- a-InGaO (In:Ga = 1:1), O atom (bonded to 1 In and 2 Ga; to 2 In and 2 Ga without the defect; 2.34 Å from the defect) at an O vacancy holding two H (charge +2; as one H on metal and a hydroxyl; the missing O was bonded to 1 In and 2 Ga; nearest metals Ga at 1.6 Å, In at 2.1 Å, Ga at 2.7 Å, Ga at 3.0 Å and In at 3.2 Å): DFT-r2SCAN (remark: not checked against measurements; a learned potential made the glass; without the cell's charged background, about 0.2 eV higher per unit of positive charge; with the core hole its sign may differ) ΔEB(O 1s, initial state) with respect to the pristine-film O average 0.14 eV, initial-state oxygen 1s core-electron binding energy minus that of the same atom without the defect -0.01 eV
- non-crystalline InGaZnO4 formed by cooling at 270 kelvin per picosecond, O atom (bonded to 1 In, 1 Ga and 1 Zn; 3.29 Å from the defect) at interstitial H (charge +1; as a hydroxyl; nearest metals Ga at 2.6 Å, Zn at 2.7 Å, In at 2.7 Å, In at 3.0 Å and In at 3.0 Å): DFT-r2SCAN (remark: not checked against measurements; a learned potential made the glass; includes a lasting rearrangement of the glass; without the cell's charged background, about 0.2 eV higher per unit of positive charge; with the core hole its sign may differ) ΔEB(O 1s, initial state) with respect to the pristine-film O average -0.10 eV, initial-state oxygen 1s core-electron binding energy minus that of the same atom without the defect -0.07 eV
- a-InZnO (In:Zn = 1:3), O atom (bonded to 1 In and 4 Zn; 2.64 Å from the defect) at an O vacancy holding one H (charge -1; as H on metal; the missing O was bonded to 2 In and 2 Zn; nearest metals Zn at 1.8 Å, In at 2.0 Å, In at 2.3 Å, Zn at 2.4 Å and Zn at 3.3 Å): DFT-r2SCAN (remark: not checked against measurements; a learned potential made the glass; it may ionize in a larger cell; metals trap two of the electrons, and in HSE06 such forms are almost never as stable as charge +1; without the cell's charged background, about 0.2 eV higher per unit of positive charge; with the core hole its sign may differ) ΔEB(O 1s, initial state) with respect to the pristine-film O average -0.16 eV, initial-state oxygen 1s core-electron binding energy minus that of the same atom without the defect -0.03 eV
- amorphous InGaZnO_x (In/Ga/Zn molar ratio 1/3/6), O atom (bonded to 4 Zn; 3.01 Å from the defect) at an O vacancy holding one H (charge -1; as H on metal; the missing O was bonded to 1 In, 1 Ga and 2 Zn; nearest metals Ga at 1.9 Å, Zn at 2.0 Å, Zn at 2.3 Å, In at 2.9 Å and Zn at 3.5 Å): DFT-r2SCAN (remark: not checked against measurements; a learned potential made the glass; it may ionize in a larger cell; metals trap two of the electrons, and in HSE06 such forms are almost never as stable as charge +1; without the cell's charged background, about 0.2 eV higher per unit of positive charge; with the core hole its sign may differ) ΔEB(O 1s, initial state) with respect to the pristine-film O average 0.46 eV, initial-state oxygen 1s core-electron binding energy minus that of the same atom without the defect 0.29 eV
- amorphous InGaZnO_x (In/Ga/Zn molar ratio 3/1/2), O atom (bonded to 3 In and 1 Zn; 3.78 Å from the defect) at an O vacancy (charge 0; the missing O was bonded to 2 In, 1 Ga and 1 Zn; nearest metals In at 1.5 Å, In at 1.7 Å, Ga at 2.3 Å, Zn at 2.9 Å and Ga at 3.4 Å): DFT-r2SCAN (remark: not checked against measurements; a learned potential made the glass; includes a lasting rearrangement of the glass; with the core hole its sign may differ) ΔEB(O 1s, initial state) with respect to the pristine-film O average -0.02 eV, initial-state oxygen 1s core-electron binding energy minus that of the same atom without the defect -0.15 eV
- amorphous InGaZnO_x (In/Ga/Zn molar ratio 2/1/1), O atom (bonded to 3 In and 1 Zn; 3.50 Å from the defect) at an O vacancy (charge 0; the missing O was bonded to 2 In, 1 Ga and 1 Zn; nearest metals Zn at 1.4 Å, In at 2.3 Å, In at 2.4 Å, Ga at 2.4 Å and Zn at 3.5 Å): DFT-r2SCAN (remark: not checked against measurements; a learned potential made the glass; it may ionize in a larger cell; with the core hole its sign may differ) ΔEB(O 1s, initial state) with respect to the pristine-film O average -0.30 eV, initial-state oxygen 1s core-electron binding energy minus that of the same atom without the defect -0.25 eV
- amorphous InGaZnO_x (In/Ga/Zn molar ratio 3/2/1), O atom (bonded to 3 In and 1 Zn; 3.81 Å from the defect) at an O vacancy (charge 0; the missing O was bonded to 2 In and 2 Ga; nearest metals In at 2.1 Å, In at 2.1 Å, Ga at 2.1 Å, Ga at 2.4 Å and In at 3.5 Å): DFT-r2SCAN (remark: not checked against measurements; a learned potential made the glass; with the core hole its sign may differ) ΔEB(O 1s, initial state) with respect to the pristine-film O average -0.36 eV, initial-state oxygen 1s core-electron binding energy minus that of the same atom without the defect -0.20 eV
- amorphous InGaZnO_x (In/Ga/Zn molar ratio 4/2/3), O atom (bonded to 2 In and 1 Ga; 3.76 Å from the defect) at an O vacancy (charge 0; the missing O was bonded to 1 In, 1 Ga and 1 Zn; nearest metals Ga at 1.5 Å, In at 1.7 Å, Zn at 2.3 Å, In at 3.2 Å and Zn at 3.4 Å): DFT-r2SCAN (remark: not checked against measurements; a learned potential made the glass; with the core hole its sign may differ) ΔEB(O 1s, initial state) with respect to the pristine-film O average -0.16 eV, initial-state oxygen 1s core-electron binding energy minus that of the same atom without the defect 0.03 eV
- amorphous In-Ga-Zn oxide (In:Ga:Zn = 1:4:1), O atom (of a hydroxyl; neighbours Ga at 1.94 Å (which has 4 O), Zn at 2.04 Å (4 O); H at 0.970 Å; 0.97 Å from the defect) at interstitial H (charge +1; as a hydroxyl; nearest metals Ga at 2.5 Å, Zn at 2.5 Å, In at 3.0 Å, Ga at 3.4 Å and In at 3.4 Å): DFT-r2SCAN (remark: not checked against measurements; a learned potential made the glass; without the cell's charged background, about 0.2 eV higher per unit of positive charge; with the core hole its sign may differ) ΔEB(O 1s, initial state) with respect to the pristine-film O average 1.17 eV, initial-state oxygen 1s core-electron binding energy minus that of the same atom without the defect 1.48 eV
- amorphous Ga2O3, O atom (bonded to 3 Ga; 2.43 Å from the defect) at an O vacancy holding two H (charge 0; as two H on metals; the missing O was bonded to 4 Ga; nearest metals Ga at 1.8 Å, Ga at 2.1 Å, Ga at 2.2 Å, Ga at 2.3 Å and Ga at 3.2 Å): DFT-r2SCAN (remark: not checked against measurements; a learned potential made the glass; with the core hole its sign may differ) ΔEB(O 1s, initial state) with respect to the pristine-film O average 0.19 eV, initial-state oxygen 1s core-electron binding energy minus that of the same atom without the defect 0.40 eV
- amorphous In-Ga-Zn oxide (In:Ga:Zn = 2:3:1), O atom (bonded to 1 In and 2 Ga; 3.12 Å from the defect) at an O vacancy holding one H (charge +1; as H on metal; the missing O was bonded to 1 In and 2 Ga; nearest metals Ga at 1.8 Å, In at 2.2 Å, Ga at 2.9 Å, Ga at 3.4 Å and Ga at 3.6 Å): DFT-r2SCAN (remark: not checked against measurements; a learned potential made the glass; includes a lasting rearrangement of the glass; without the cell's charged background, about 0.2 eV higher per unit of positive charge; with the core hole its sign may differ) ΔEB(O 1s, initial state) with respect to the pristine-film O average -0.40 eV, initial-state oxygen 1s core-electron binding energy minus that of the same atom without the defect -0.15 eV
- a-InZnO (In:Zn = 1:1), O atom (bonded to 4 Zn; 3.24 Å from the defect) at interstitial H (charge +1; as a hydroxyl; nearest metals Zn at 2.3 Å, Zn at 2.5 Å, In at 2.6 Å, Zn at 2.9 Å and In at 2.9 Å): DFT-r2SCAN (remark: not checked against measurements; a learned potential made the glass; without the cell's charged background, about 0.2 eV higher per unit of positive charge; with the core hole its sign may differ) ΔEB(O 1s, initial state) with respect to the pristine-film O average -0.21 eV, initial-state oxygen 1s core-electron binding energy minus that of the same atom without the defect 0.07 eV
- a-GaZnO (Ga:Zn = 1:1), O atom (bonded to 3 Ga; 2.60 Å from the defect) at an O vacancy holding one H (charge +1; as H on metal; the missing O was bonded to 3 Ga; nearest metals Ga at 1.7 Å, Ga at 2.0 Å, Ga at 2.7 Å, Zn at 3.2 Å and Zn at 3.2 Å): DFT-r2SCAN (remark: not checked against measurements; a learned potential made the glass; without the cell's charged background, about 0.2 eV higher per unit of positive charge; with the core hole its sign may differ) ΔEB(O 1s, initial state) with respect to the pristine-film O average -0.24 eV, initial-state oxygen 1s core-electron binding energy minus that of the same atom without the defect 0.03 eV
- a-InGaO (In:Ga = 2:1), O atom (bonded to 1 In and 3 Ga; 3.07 Å from the defect) at interstitial H (charge +1; as a hydroxyl; nearest metals Ga at 2.5 Å, Ga at 2.6 Å, Ga at 2.6 Å, In at 2.8 Å and In at 2.9 Å): DFT-r2SCAN (remark: not checked against measurements; a learned potential made the glass; without the cell's charged background, about 0.2 eV higher per unit of positive charge; with the core hole its sign may differ) ΔEB(O 1s, initial state) with respect to the pristine-film O average -0.06 eV, initial-state oxygen 1s core-electron binding energy minus that of the same atom without the defect 0.08 eV
- a-InZnO (In:Zn = 1:5), O atom (neighbours Zn at 1.96 Å (which has 4 O), Zn at 1.98 Å (4 O), Zn at 2.13 Å (4 O), In at 2.17 Å (5 O); 2.84 Å from the defect) at an O vacancy (charge 0; the missing O was bonded to 4 Zn; nearest metals Zn at 1.7 Å, Zn at 1.9 Å, Zn at 2.1 Å, Zn at 2.8 Å and Zn at 2.9 Å): DFT-r2SCAN (remark: not checked against measurements; a learned potential made the glass; it may ionize in a larger cell; with the core hole its sign may differ) ΔEB(O 1s, initial state) with respect to the pristine-film O average 0.41 eV, initial-state oxygen 1s core-electron binding energy minus that of the same atom without the defect 0.43 eV
- amorphous InGaZnO_x (In/Ga/Zn molar ratio 3/1/1), O atom (bonded to 1 In, 1 Ga and 2 Zn; 2.77 Å from the defect) at an O vacancy holding one H (charge -1; as H on metal; the missing O was bonded to 2 In and 1 Zn; nearest metals Ga at 1.1 Å, Zn at 1.8 Å, Zn at 2.0 Å, In at 3.3 Å and Zn at 3.4 Å): DFT-r2SCAN (remark: not checked against measurements; a learned potential made the glass; it may ionize in a larger cell; metals trap two of the electrons, and in HSE06 such forms are almost never as stable as charge +1; without the cell's charged background, about 0.2 eV higher per unit of positive charge; with the core hole its sign may differ) ΔEB(O 1s, initial state) with respect to the pristine-film O average 0.30 eV, initial-state oxygen 1s core-electron binding energy minus that of the same atom without the defect -0.17 eV